{"compound": "amorphous phase of GeSe", "system": "reaction Ge-Ge + HF → Ge-F + H-Ge of one molecule with one Ge-Ge bond, single 2.62 Å Ge–Ge bond, a low-TS choice, attacked Ge linked to 2 Se and 2 Ge, leaving Ge linked to 1 Se and 2 Ge at angles of 81° and 101° to the bond", "method": "r2SCAN+rVV10", "remark": "a learned potential made the glass", "zero-point energy correction to the pre-reaction complex energy (relative to the free gas and the empty glass) [eV]": 0.03}
{"compound": "low-density non-crystalline SiO2", "system": "reaction Si-O + HCl → Si-Cl + H-O of one molecule with one Si-O bond, attack on Si bonded to 4 O, cleaving one 1.64 Å bond to O that bridges 2 Si at 134°, site chosen for low product energy", "method": "r2SCAN+rVV10", "remark": "the glass is a bond-switching model", "zero-point energy correction to the pre-reaction complex energy (relative to the free gas and the empty glass) [eV]": 0.03, "change in zero-point energy on reaction (from the free molecule and the empty glass) [eV]": 0.13}
{"compound": "amorphous hydrogenated silicon carbonitride (a-SiCN:H) containing 21 at.% hydrogen (Si46N32C26H28 model)", "system": "reaction Si-H + H2 → Si-H + H2 of one molecule with one Si-H bond, for a single site chosen for its low-energy transition state, bond length 1.49 Å, the Si under attack bound to 1 H, 1 N and 2 C and the departing H to 1 Si", "method": "r2SCAN+rVV10", "remark": "the glass is a bond-switching model; this glass's gap and easiest reactions may be those of defects", "zero-point energy correction to the pre-reaction complex energy (relative to the free gas and the empty glass) [eV]": 0.04}
{"compound": "amorphous TeO2", "system": "reaction Te-O + NH3 → Te-NH2 + H-O of one molecule with one Te-O bond, at one 2.03 Å bond picked as typical, with the attacked Te bonded to 4 O, and the leaving O to 2 Te at an angle of 123° to the bond", "method": "r2SCAN+rVV10", "remark": "a learned potential made the glass; other bonds change too", "zero-point energy correction to the pre-reaction complex energy (relative to the free gas and the empty glass) [eV]": 0.12}
{"compound": "amorphous phase of La2O3", "system": "reaction La-O + NH3 → La-NH2 + H-O of one molecule with one La-O bond, attack at the La of one LaO7 unit, on a typical 2.46 Å bond whose leaving O is shared by 4 La at 104°, 106° and 135° to it", "method": "r2SCAN+rVV10", "remark": "a learned potential made the glass; other bonds change too; includes a lasting rearrangement of the glass", "zero-point energy correction to the pre-reaction complex energy (relative to the free gas and the empty glass) [eV]": 0.09}
{"compound": "amorphous phase of Hf2Si2O5N2", "system": "reaction Si-O + NH3 → Si-NH2 + H-O of one molecule with one Si-O bond, at one representative 1.6 Å bond, attacked Si coordinated to 2 O and 2 N, leaving O coordinated to 1 Si and 2 Hf at 94° and 154° to that bond", "method": "r2SCAN+rVV10", "remark": "a learned potential made the glass; other bonds change too", "zero-point energy correction to the pre-reaction complex energy (relative to the free gas and the empty glass) [eV]": 0.19, "change in zero-point energy on reaction (from the free molecule and the empty glass) [eV]": 0.13}
{"compound": "B- and P-doped silica glass with B:P:Si = 3:2:14 (simulated as Si28B6P4O75)", "system": "reaction Si-O + HBr → Si-Br + H-O of one molecule with one Si-O bond, single typical site: bond length 1.62 Å, Si under attack with 4 O neighbors, departing O with 2 Si neighbors and a bond angle of 142°", "method": "r2SCAN+rVV10", "remark": "the glass is a bond-switching model", "zero-point energy correction to the pre-reaction complex energy (relative to the free gas and the empty glass) [eV]": 0.05}
{"compound": "Si32P4O74 supercell representing PSG with Si/P = 8", "system": "reaction P-O + HBr → P-Br + H-O of one molecule with one P-O bond, one selected 1.58 Å bond with a low TS and a low product, the attacked P bonded to 4 O, the leaving O bonded to 1 P and 1 Si at 143° to the bond", "method": "r2SCAN+rVV10", "remark": "the glass is a bond-switching model", "zero-point energy correction to the pre-reaction complex energy (relative to the free gas and the empty glass) [eV]": 0.04, "change in zero-point energy on reaction (from the free molecule and the empty glass) [eV]": 0.14}
{"compound": "a-C:H (36 at.% H, C96H54)", "system": "reaction C=C + HBr → C(Br)-CH of one molecule with one C=C bond, at one 1.34 Å bond picked for a low transition state, with the attacked C bonded to 3 C, and the double bond's other C to 1 H and 2 C at angles of 119° and 126° to the bond", "method": "r2SCAN+rVV10", "remark": "the glass is a bond-switching model", "zero-point energy correction to the pre-reaction complex energy (relative to the free gas and the empty glass) [eV]": 0.06, "transition-state ΔZPE with respect to the free molecule and the bare glass [eV]": 0.08, "change in zero-point energy on reaction (from the free molecule and the empty glass) [eV]": 0.17}
{"compound": "amorphous SiC:H dielectric whose H atomic fraction is 42% (represented by Si40C44H60)", "system": "reaction Si-CH3 + H2S → Si-SH + CH4 of one molecule with one Si-CH3 bond, 1.89 Å bond (low-product choice), Si attacked with 4 C neighbours, leaving C with 3 H and 1 Si neighbours at 104°, 109° and 122° to the bond", "method": "r2SCAN+rVV10", "remark": "the glass is a bond-switching model", "zero-point energy correction to the pre-reaction complex energy (relative to the free gas and the empty glass) [eV]": 0.07, "zero-point contribution to the reaction energy (referenced to the isolated molecule and the empty glass, by-product in the gas phase) [eV]": 0.07}
{"compound": "amorphous phase of Ga2O3", "system": "reaction Ga-O + NH3 → Ga-NH2 + H-O of one molecule with one Ga-O bond, attack at Ga 4-fold coordinated by O, leaving O 2-fold coordinated by Ga with a 103° bond angle, one 1.79 Å bond chosen for low TS and product energies", "method": "r2SCAN+rVV10", "remark": "a learned potential made the glass; other bonds change too; includes a lasting rearrangement of the glass", "zero-point energy correction to the pre-reaction complex energy (relative to the free gas and the empty glass) [eV]": 0.13}
{"compound": "amorphous phase of GeSe2", "system": "reaction Ge-Se + H2S → Ge-SH + H-Se of one molecule with one Ge-Se bond, for one 2.4 Å Ge–Se bond chosen for its low-energy transition state, attacked Ge coordinated by 4 Se, leaving Se by 2 Ge, Ge–Se–Ge angle 81°", "method": "r2SCAN+rVV10", "remark": "a learned potential made the glass", "zero-point energy correction to the pre-reaction complex energy (relative to the free gas and the empty glass) [eV]": 0.05, "transition-state ΔZPE with respect to the free molecule and the bare glass [eV]": 0.00, "change in zero-point energy on reaction (from the free molecule and the empty glass) [eV]": 0.03}
{"compound": "amorphous phase of LaAlO3", "system": "reaction La-O + H2 → La-H + H-O of one molecule with one La-O bond, a single bond of length 2.4 Å selected for low TS energy, target La bound to 7 O, departing O bound to 1 Al plus 2 La at 102° and 125° from the bond", "method": "r2SCAN+rVV10", "remark": "a learned potential made the glass", "zero-point energy correction to the pre-reaction complex energy (relative to the free gas and the empty glass) [eV]": 0.17}
{"compound": "amorphous La2Si2O7", "system": "reaction Si-O + HF → Si-F + H-O of one molecule with one Si-O bond, at one 1.66 Å bond picked as typical, with the attacked Si bonded to 4 O, and the leaving O to 2 Si at an angle of 118° to the bond", "method": "r2SCAN+rVV10", "remark": "a learned potential made the glass; other bonds change too", "zero-point energy correction to the pre-reaction complex energy (relative to the free gas and the empty glass) [eV]": 0.08}
{"compound": "amorphous phase of Si4O5N2", "system": "reaction Si-N + HCl → Si-Cl + H-N of one molecule with one Si-N bond, one representative 1.73 Å bond, attacked Si coordinated by 2 O and 2 N, leaving N by 3 Si at 107° and 129° to that bond", "method": "r2SCAN+rVV10", "remark": "a learned potential made the glass", "zero-point energy correction to the pre-reaction complex energy (relative to the free gas and the empty glass) [eV]": 0.05}
{"compound": "amorphous phase of InGaZnO4", "system": "reaction Ga-O + H2O → Ga-OH + H-O of one molecule with one Ga-O bond, local environment of one typical 1.84 Å bond: 4 O around the attacked Ga, 2 Ga and 1 Zn around the leaving O, whose remaining bonds make 115° and 122° with that bond", "method": "r2SCAN+rVV10", "remark": "a learned potential made the glass; other bonds change too", "zero-point energy correction to the pre-reaction complex energy (relative to the free gas and the empty glass) [eV]": 0.08}